Task: estimate the r2SCAN+rVV10 result for a neutral La-on-Pt antisite in CaLaPt2Ni6B2 in P6/mmm (36-atom cell).
Answer: density of states within about 0.4 eV of the Fermi energy 0.389 states/eV per atom

Task: estimate the DFT-PBEsol result for a neutral Ni vacancy (next to 4 Co, 4 Fe and 4 Pt) in Fe3CoPt2Ni2 in Pmmm (32-atom cell).
Answer: density of states within about 0.4 eV of the Fermi energy 0.926 states/eV per atom, spin polarisation in the vicinity of the Fermi level -34.28 %, total magnetic moment per cell 47.74 μ_B and maximum spin magnetic moment on a single atom 2.897 μ_B

Q: What does HISS give for Pd2AuBi4 in R-3m?
A: The density of states within about 0.4 eV of the Fermi energy is 0.313 states/eV per atom.

Task: estimate the SCAN+rVV10 result for a neutral Ti vacancy (site 2 of 6) in Ti6PtNiSi8 in Pm (32-atom cell).
Answer: density of states within about 0.4 eV of the Fermi energy 0.545 states/eV per atom

Q: What does TM give for Mg replacing Al in beta-NiAl (1 in 16)?
A: The density of states within about 0.4 eV of the Fermi energy is 0.466 states/eV per atom.

Task: estimate the TASK result for Mn replacing Co (site 1 of 5) in RuCo in P3m1 (20% Mn).
Answer: density of states within about 0.4 eV of the Fermi energy 0.907 states/eV per atom, spin polarisation in the vicinity of the Fermi level -16.20 %, total magnetic moment per cell 10.33 μ_B and maximum spin magnetic moment on a single atom 3.342 μ_B

Q: What does DFT (r2SCAN) give for Hf substituting for Nb in NbRhCu4 in F-43m (1 in 4)?
A: The density of states within about 0.4 eV of the Fermi energy is 0.427 states/eV per atom.

Q: What does DFT (r2SCAN) give for Sc3RuRh2Ga3 in P-62m?
A: The density of states within about 0.4 eV of the Fermi energy is 0.683 states/eV per atom.

Q: What does DFT-PBEsol give for TiAl2 in P63/mmc?
A: The density of states within about 0.4 eV of the Fermi energy is 0.505 states/eV per atom.

Q: What does BEEF-vdW give for YLuNi8Cd2 in P-4m2?
A: The density of states within about 0.4 eV of the Fermi energy is 0.934 states/eV per atom and the ΔH_mix relative to YNi4Cd (F-43m) and LuNi4Cd (F-43m) is 0.278 meV/atom.

Task: estimate the hybrid DFT (HSE06) result for Ge5Si4C in Imm2 (remark: doubtful: the average over energy may be far from the value at the Fermi level itself, and can even change the other way).
Answer: density of states within about 0.4 eV of the Fermi energy 0.022 states/eV per atom

Q: What does DFT (LDA) give for the neutral He interstitial in Nb2AlSb3 in P-4m2 (24-atom cell)?
A: The density of states within about 0.4 eV of the Fermi energy is 0.295 states/eV per atom.

Q: What does hybrid DFT (HSE06) give for a neutral La vacancy in LaTi2Ir2 in I4/mmm (25-atom cell)?
A: The density of states within about 0.4 eV of the Fermi energy is 0.700 states/eV per atom.

Q: What does hybrid DFT (HSE06) give for In substituting for Zr in β-ZrSi in Cmcm (1 in 12)?
A: The density of states within about 0.4 eV of the Fermi energy is 0.321 states/eV per atom.

Q: What does DFT (r2SCAN) give for Mo2Ga2C in P63/mmc?
A: The density of states within about 0.4 eV of the Fermi energy is 0.403 states/eV per atom.

Task: estimate the r2SCAN+rVV10 result for Sn replacing Ga in YPd8Ga4 in C2/m (1 in 8).
Answer: density of states within about 0.4 eV of the Fermi energy 0.397 states/eV per atom

Task: estimate the HSEsol result for W replacing Mo in Nb2Mo2AlC3 in P63/mmc (25% W).
Answer: density of states within about 0.4 eV of the Fermi energy 0.353 states/eV per atom

Q: What does hybrid DFT (HSE06) give for Ge3Sn5 in Fmm2?
A: The density of states within about 0.4 eV of the Fermi energy is 0.045 states/eV per atom.

Q: What does DFT-PBEsol give for SrTiB4 in Cmmm?
A: The density of states within about 0.4 eV of the Fermi energy is 0.323 states/eV per atom.

Task: estimate the DFT-PBEsol result for Ra2LaOsO6 in Fm-3m (remark: not the ground state; doubtful: the moment doesn't fit the electron count, so bands are partly filled on this k-mesh).
Answer: density of states within about 0.4 eV of the Fermi energy 0.279 states/eV per atom, spin polarisation in the vicinity of the Fermi level 42.31 % and maximum spin magnetic moment on a single atom 1.406 μ_B

Q: What does DFT (r2SCAN) give for a neutral Zn vacancy in Zn3Ga5 in R-3m (32-atom cell) (remark: doubtful)?
A: The density of states within about 0.4 eV of the Fermi energy is 0.352 states/eV per atom.

Q: What does hybrid DFT (HSE06) give for TiP4 in C2/c?
A: The density of states within about 0.4 eV of the Fermi energy is 0.408 states/eV per atom.

Task: estimate the TM result for Ru replacing Fe in FeIr3 in Pm-3m (1 in 8).
Answer: density of states within about 0.4 eV of the Fermi energy 1.073 states/eV per atom, spin polarisation in the vicinity of the Fermi level 18.50 %, total magnetic moment per cell 23.3 μ_B and maximum spin magnetic moment on a single atom 2.969 μ_B

Task: estimate the DFT (r2SCAN) result for a neutral Zn antisite on the Si site (next to 1 Si and 2 Zn) in Y3Zn2Si4 in C2/m (27-atom cell).
Answer: density of states within about 0.4 eV of the Fermi energy 0.331 states/eV per atom